Within LAK on r2SCAN geometries, an O atom (bonded to 3 In; to 4 In without the defect; 1.73 Å from the defect) at an O vacancy (charge 0; the missing O was bonded to 3 In; nearest metals In at 2.1 Å, In at 2.2 Å, In at 2.8 Å, In at 3.6 Å and In at 3.6 Å) in amorphous multicomponent oxide with In, Ga and Zn cations in a mole ratio of 10:1:1 (remark: such values missed their lab check; a learned potential made the glass; it may ionize in a larger cell; includes a lasting rearrangement of the glass) is found to have a ¹⁷O QCC (C_Q) of 4.38 MHz. Within DD-RSH-CAM, Pb on Hf's site in 1T-HfS2 (P-3m1) (remark: a lower state may be missing; a charge may not be stable) is found to have an emission bandwidth at room temperature for hole capture by a center of charge -1 of 0.35 eV. Within r2SCAN ΔSCF, an N atom (bonded to 5 Ta at 2.10 to 2.20 Å; 3.0 Å from the defect's centre; in the electrode's outer plane) at C on O's site (2.1 Å into the amorphous Al2O3 from the electrode's outer plane) in a stack of a-Al2O3 between two TaN(001) contacts (4.8 extra O/nm²) (remark: atoms' shifts narrowly missed their lab check; one small model of the interface; the stack has a lower, rebuilt form) is found to have an E_B(N 1s, with defect) − E_B(N 1s, same atom without defect) of -0.45 eV. Ti diffusion along the fcc Ir Σ3[1-10](111) STGB was studied in GGA-PBEsol (remark: the same calculation in r2SCAN missed its lab check), where its segregation energy, E_seg, with respect to the most stable bulk site in Ir (negative for attraction) equals -0.13 eV. Within r2SCAN on HSE06 geometries, the Si_Y-Si_Y complex in cubic Y2O3 (charge +1, spin 1/2, on the Y site with 6 O at a mean 2.28 Å and the Y site with 6 O at a mean 2.28 Å, about C1 symmetry, nucleus: Y with 6 O at 2.17 to 2.56 Å, with the most spin) (remark: this charge is never the stable one) is found to have a N↑ − N↓ in the atom's Voronoi cell of 0.280 electrons. Within DD-PBE0 on HSE06 geometries, the point defect Sn_P in cubic GaP (charge +1, spin 1, about C3v symmetry, nucleus: Sn with 4 Ga at 2.53 to 2.65 Å, part of the defect and with the most spin) (remark: the ground state is unsure) is found to have a N↑ − N↓ in the atom's Voronoi cell of 0.501 electrons. A Zn atom (in C2H5Zn; bonded to C, and to O of the surface) of the adsorbed product of the step ZnEt2 → ZnEt* + Et* on unfunctionalized (10-10) face of ZnO in the wurtzite structure (coverage 0.75 per nm²) was studied in PBEsol ΔSCF on r2SCAN+rVV10 geometries (remark: not checked against measurements; the product may have lower forms), where its Zn 2p3/2 CLS relative to Zn with 2 C neighbors in gaseous Zn(C2H5)2 equals -0.89 eV. Within r2SCAN+rVV10//rev-vdW-DF2, the reaction Ru(CH2CHCHCH2)(PhEt)(g) + 13 O2(g) → Ru(s) + 12 CO2(g) + 6 H2(g) + 2 H2O(g) (PhEt: ethylbenzene) (remark: this method missed its lab check, putting depositions too far uphill) is found to have a reaction energy (electronic) of -51.30 eV, a reaction Gibbs energy at 200 °C with all gaseous species at partial pressures of 1 bar of -55.25 eV, a reaction Gibbs energy at 300 °C with all gaseous species at partial pressures of 1 bar of -55.93 eV and a reaction Gibbs energy at 400 °C with all gaseous species at partial pressures of 1 bar of -56.62 eV. Within LAK ΔSCF on r2SCAN geometries, a Ga atom (with a share of the trapped electrons; neighbours O at 1.87, 1.87 and 1.93 Å; nearest metal In at 2.65 Å; 3.41 Å from the defect) at interstitial H (charge -1; as a hydroxyl; nearest metals Ga at 2.4 Å, In at 2.5 Å, In at 2.6 Å, Ga at 2.9 Å and In at 3.1 Å) in amorphous In-Ga-Zn oxide (In:Ga:Zn = 3:1:1) (remark: not checked against measurements; a learned potential made the glass; it may ionize in a larger cell; metals trap two of the electrons, and in HSE06 such forms are almost never as stable as charge +1; includes a lasting rearrangement of the glass; without the cell's charged background, about 0.2 eV higher per unit of positive charge) is found to have a Ga 2p core-level shift (CLS) from the mean Ga binding energy in the pristine film of -0.74 eV. Within r2SCAN+rVV10, a Si atom (in ClH2Si; bonded to 2 H and Cl, and to Pt of the surface) of the adsorbed product of the step SiH2Cl2 → SiH2Cl* + Cl* on pristine Pt(111) (coverage 0.94 per nm²) (remark: the program warned about the relaxation's electronic state; the product may have lower forms) is found to have a Si–H bond length of 1.48 angstrom, a Si–Cl bond length of 2.15 angstrom, a d(Si–Pt_surf) of 2.26 angstrom and a height relative to the topmost heavy atom of the surface before adsorption of 2.4 angstrom. Within GGA-PBEsol, Sb randomly substituted for Al in intermetallic NiAl (#221) (11.8 per 100 lattice sites, or 24% of the Al sites) (remark: a cell changed shape, which a film might not allow) is found to have an rms displacement u_rms of atoms from their lattice sites of 0.21 angstrom and a maximum principal strain across cells, referenced to the volume-matched perfect crystal, with an uncertainty of up to 2 percentage points of 3.2 %. the metathesis reaction SiH3I + BH3 → SiH4 + BH2I in the gas phase was studied in transition-state theory with Eckart tunneling on ωB97M-V//ωB97X-D3(BJ) (remark: not checked against measurements), where its log10 of the fraction of collisions leading to reaction at 100 °C (high-pressure limit) equals -10.4, its log10 of the fraction of collisions leading to reaction at 200 °C (high-pressure limit) equals -9.0, its log10 of the fraction of collisions leading to reaction at 300 °C (high-pressure limit) equals -8.1 and its log10 of the fraction of collisions leading to reaction at 400 °C (high-pressure limit) equals -7.4. the aqueous cleavage of the Si-N bond of Si(NH2)2(OH)-NHSiH3 (a cluster model of silicon nitride) by OH⁻ (4 further explicit waters, etchant at 1 mol/L, associative path) was studied in ωB97M-V/C-PCM//B3LYP-D4 (remark: this method missed its lab check; ωB97M-V's Si-N barriers are far below those from measured etch rates), where its ΔG‡(25 °C, largest rise from reactants or any earlier minimum) equals 59.6 kJ mol⁻¹ and its base-10 logarithm of the per-bond Eyring rate in s⁻¹ at 25 °C and an etchant concentration of 1 mol L⁻¹ equals 2.3. Within transition-state theory with Eckart tunneling on r2SCAN-D4//ωB97X-D3(BJ), the gas-phase abstraction Ru(acac)3 + CH3 → Ru(CH3C(O)CHC(CH2)O)(acac)2 + CH4 (acac: acetylacetonate) (remark: not checked against measurements) is found to have a log10 rate constant (cm3 molecule-1 s-1, 100 °C, high-P limit) of -15.6, a log10 rate constant (cm3 molecule-1 s-1, 200 °C, high-P limit) of -15.3, a log10 rate constant (cm3 molecule-1 s-1, 300 °C, high-P limit) of -15.0 and a log10 rate constant (cm3 molecule-1 s-1, 400 °C, high-P limit) of -14.7. the reaction CH3C(CH3)NCCH3* → CH3C(CH2)NCCH3* + H* on Al/Cu-terminated θ-CuAl2(101) was studied in rev-vdW-DF2, where its d_TS(C-H), breaking bond equals 1.62 angstrom, its magnitude of the imaginary frequency at the transition state in the rigid-slab approximation equals 791 cm-1, its q_ads(TS), net Bader charge equals -1.22 e and its ZPE(TS) − ZPE(reactant state) equals -0.18 eV. Within B3LYP-D4/C-PCM, the fourth transition state in the aqueous cleavage of the Si-O bond of Si-OH at a corner of the cage Si4O6, whose other corners bear H (a cluster model of SiO2) by water (3 further explicit waters, in pure water, associative path; at this point: Si-O breaks) is found to have a length of the Si–O bond to the leaving group of 2.326 angstrom and a magnitude of the imaginary vibrational frequency of 110 cm-1. The band of the rock of CH3 bonded to Al (mixed with the motion of the slab's own bonds; antisymmetric Al-O stretch of O bonded to two Al and C; the lower in wavenumber of 2 such; 6 modes per cell) at the reacting site after the step O-SiMe3* + [AlMe2(OiPr)]2 → O-Al2Me3(OiPr)2* + SiMe4 (earlier: SiMe3(NMe2) binds at O-H and loses NMe2 as HNMe2) on α-cristobalite SiO2(101) surface with 4.9 single silanol groups per nm² (1.6 nm² cell) was studied in GGA-PBEsol (remark: such values missed their lab check in r2SCAN+rVV10; the product may have lower forms; less sure, as it couples to atoms that were held), where its intensity-weighted ⟨ν̃_harm⟩ equals 633 cm-1. a freestanding HfO2 membrane with (011) faces and 8 cation layers, derived from the polar oIII polymorph (Pca2_1) (polar axis c, with 1 × (O replaced by N on the positive face and H⁺ added on the negative face) per 37 Å² cell) was studied in one-shot HSE06 on r2SCAN+rVV10 orbitals and geometries (remark: not checked against measurements; the bare film is only metastable), where its reaction energy per pair of surface charges added to the bare film, consuming NH3 and releasing H2O (negative = favorable) equals 0.327 eV. Within RPBE//r2SCAN+rVV10, a neutral S atom on Si's site in H-covered Si(001)-2×1, strained by +1.5% in its plane (2.44 nm² cell) (remark: r2SCAN+rVV10 missed its lab check; includes a rearrangement of the surface; may include the trapping of the dopant's carrier) is found to have a layer-9-to-top-layer segregation energy, negative values favour segregation of -0.45 eV, an E(layer 2) − E(layer 9) of -0.20 eV, an E_seg, 9th → 3rd layer, between dimer rows (negative if favorable) of 0.10 eV and a layer-9-to-layer-3 segregation energy, beneath-dimer-row position, negative values favour segregation of -0.30 eV. Within r²SCAN, an H atom (neighbours In at 1.79 Å (which has 4 O), In at 1.88 Å (5 O); nearest O at 2.51 and 2.52 Å) at interstitial H (charge -1; as H on metal; nearest metals In at 1.8 Å, In at 1.9 Å, In at 3.0 Å, In at 3.1 Å and In at 3.1 Å) in non-crystalline In-Ga oxide of metal composition In:Ga = 3:1 (remark: such values missed their lab check, which had only other elements; a learned potential made the glass; usually not the lowest form at this charge) is found to have a C_Q (e²qQ/h) of ²H of 0.074 MHz and a quadrupole asymmetry parameter η of 0.15. The Al_Si-Al_Si complex in zinc-blende SiC (3C polytype, charge -1, spin 1/2, about C2v symmetry, nucleus: C with 3 Si at 1.85 to 1.87 Å and 1 Al at 2.01 Å, 3.13 Å from the atom with the most spin, mean of 2 alike) was studied in HSE, where its isotropic ¹³C hyperfine coupling constant equals 19.8 MHz, its anisotropic ¹³C HFC A_aniso (A∥ = A_iso + 2A_aniso) equals 12.2 MHz, its N↑ − N↓ in the atom's Voronoi cell equals 0.117 electrons, its s-projected spin magnetization within the atom's PAW sphere equals 0.005 electrons and its l = 1 component of the spin population in the atom's PAW sphere equals 0.068 electrons. The N_C-B_C complex in cubic diamond (C) (charge -1, spin 1/2, about Cs symmetry, nucleus: C with 4 C at 1.53 to 1.55 Å, 2.36 Å from the atom with the most spin, mean of 2 alike) was studied in DD-PBE0 on HSE06 geometries, where its isotropic ¹³C hyperfine coupling constant equals 36.4 MHz, its anisotropic ¹³C HFC A_aniso (A∥ = A_iso + 2A_aniso) equals 2.56 MHz and its N↑ − N↓ in the atom's Voronoi cell equals 0.027 electrons. the aqueous oxidation of the Si-H bond of Si(OSiH3)(SiH3)2-H (a cluster model of silicon's native oxide) by ClO⁻ (3 further explicit waters, etchant at 1 mol/L, multistep oxidation) was studied in r2SCAN-D4/SMD//B3LYP-D4 (remark: this method missed its lab check; the change with temperature is unreliable; only the oxidant's O transfer was searched, and its Cl transfer may be much faster), where its base-10 logarithm of the per-bond Eyring rate in s⁻¹ at 80 °C and an etchant concentration of 1 mol L⁻¹ equals 6.3. A C atom (bonded to 2 H and 2 C; one of 2 alike) of intact adsorbed BuSH on clean (101) face of TiO2 in the anatase structure (coverage 0.86 per nm²) was studied in r2SCAN+rVV10, where its C–H bond length equals 1.10 angstrom, its shortest C–C bond equals 1.52 angstrom, its maximum bond distance r_max(C–C) equals 1.53 angstrom and its height relative to the topmost heavy atom of the surface before adsorption equals 2.2 angstrom. Within HSE06 on r2SCAN+rVV10 geometries, α-PbO2-type TiO2 with 1 Be for Ti and 1 W for Ti in 16 formula units (lowest arrangement found, stress-free, space group P1) (remark: not checked against measurements; the α-PbO2-type cell is partly reconstructed; the α-PbO2-type cell's phonons weren't tested) is found to have a calculated bandgap energy of 4.0 eV. Within RPBE//rev-vdW-DF2, chd* → cyclo[CH2CHCHCHCHCH]* + H* on Mo(110) with 3.6 PF3 nm⁻² preadsorbed (1.12 nm² cell, chd: 1,3-cyclohexadiene) (remark: any barrier to entering the layer is left out) is found to have an energy of the activated complex relative to the reactant in the gas phase of -0.15 eV. Within B3LYP-D4/C-PCM with no outer waters, [Sn(C6H5O7)(OH)3]²⁻(aq) (octahedral, singlet, ligand bound by 1 alcohol O and 2 carboxyl O, protonated at carboxyl O; ligand, in any protonation state: citrate) is found to have a max. harmonic vib. freq. of 3795 cm-1. Within r2SCAN+rVV10//rev-vdW-DF2, Al(CH3)2Cl* dissociation to Al(CH3)Cl* + CH3* on Sc-precovered Al3Sc(111) (Al/Sc termination, 10.3 Sc adatoms nm⁻²) (1.16 nm² cell) (remark: the same calculation in rev-vdW-DF2 missed its lab check on clean surfaces' barriers; the barrier may be too high, as the path starts above the reactants' lowest state; may include the slab's own magnetism) is found to have an energy of the activated complex relative to the reactant in the gas phase of -2.49 eV. A Si atom (bonded to 4 Si at 2.34 to 2.37 Å; 3.8 Å from the defect's centre; 6.5 Å into the Si from the other interface) at a Si vacancy (charge 0; 8.6 Å into the Si from the interface) in a stack of SiO2 on (110) silicon was studied in HSE06 ΔSCF (remark: atoms' shifts narrowly missed their lab check; one small model of the interface; the frozen core made Si's shifts 12% too large in test molecules), where its E_B(Si 2p, with defect) − E_B(Si 2p, same atom without defect) equals -0.10 eV. Within r2SCAN+rVV10, the etch step CH3Cl(g) → CH3 (on 1 As) + Cl (on 1 Ga) (CH3Cl breaking its C-Cl bond) on GaAs(110) (clean surface) (1.35 nm² cell) (remark: its k-points omit Γ, so the gap may be too wide) is found to have a calculated gap between the highest occupied and lowest unoccupied levels of the thin slab before reaction, including surface states of 1.69 eV, a calculated thin-slab energy gap at the reaction saddle point, taking surface states into account of 1.68 eV and a calculated band gap of the thin slab with adsorbed products, including surface states of 1.65 eV. polar orthorhombic (Pca21) ZrO2 with Sc on 3.12% of the cation sites and H on 1.56% of the anion sites (stress-free, one quasi-random Zr31ScO63H cell) was studied in r²SCAN (remark: not checked against measurements), where its unit-cell edge length a equals 5.280 angstrom, its unit-cell dimension along the b axis equals 5.070 angstrom and its lattice parameter c equals 5.098 angstrom. Within LAK on r2SCAN geometries, an O atom (bonded to 1 In and 2 Zn; 3.32 Å from the defect) at an O vacancy (charge 0; the missing O was bonded to 1 In and 3 Zn; nearest metals In at 1.5 Å, Zn at 1.9 Å, Zn at 2.2 Å, Zn at 2.9 Å and Zn at 3.3 Å) in non-crystalline In-Zn oxide of metal composition In:Zn = 1:1 (remark: such values missed their lab check; a learned potential made the glass) is found to have a ¹⁷O QCC (C_Q) of 3.58 MHz.